Simulation summary

trigonal SnTiS₄ [P3̄m1], substitutional Cl on the S site (ClS) (next to 3 Ti), substitution level 1/16 by PBE0 (remark: doubtful) → net spin moment of the cell 0.500 μB, largest spin moment on one atom 0.149 μB